Bi2Ca (Cmcm, No. 63) | r2SCAN+rVV10 | rigidity modulus 20 GPa | E-modulus 51 GPa
rock-salt SrTe (Fm-3m) | r2SCAN+rVV10 | rigidity modulus 23 GPa | E-modulus 58 GPa
BiPbSe2F (P4/nmm, No. 129) | r2SCAN+rVV10 | rigidity modulus 22 GPa | E-modulus 57 GPa
GaPd4La2Ge3 (P4mm, No. 99) | DFT-r2SCAN | rigidity modulus 36 GPa | E-modulus 97 GPa
Y2CuTe (Cmcm) | r2SCAN+rVV10 | rigidity modulus 34 GPa | E-modulus 88 GPa
NaTlO2 (R-3m) | r2SCAN+rVV10 | rigidity modulus 46 GPa | E-modulus 119 GPa
BaSiF6 (R-3m) | r2SCAN+U | rigidity modulus 29 GPa | E-modulus 75 GPa
scandium(III) selenite (P63/m, No. 176) | DFT-r2SCAN | rigidity modulus 13 GPa | E-modulus 31 GPa
La2FeGaO6 (P21/c) | r2SCAN+U | rigidity modulus 87 GPa | E-modulus 223 GPa
Cd3Se2S (Cc) | DFT-r2SCAN | rigidity modulus 16 GPa | E-modulus 43 GPa
neodymium orthovanadate (I41/amd, No. 141) | DFT-r2SCAN | rigidity modulus 43 GPa | E-modulus 115 GPa
ordered Hf0.125Ti0.875N (Fm-3m, No. 225) | DFT-r2SCAN | rigidity modulus 194 GPa | E-modulus 477 GPa
CoSrOS (P63mc, No. 186) | r2SCAN+rVV10 | rigidity modulus 35 GPa | E-modulus 92 GPa
Sn5La (P4/mmm, No. 123) | r2SCAN+rVV10 | rigidity modulus 20 GPa | E-modulus 53 GPa
LaLi4P2 (R-3m, No. 166) | DFT-r2SCAN | rigidity modulus 45 GPa | E-modulus 107 GPa
BiSbTe2S (R3m, No. 160) | r2SCAN+D4 | rigidity modulus 18 GPa | E-modulus 44 GPa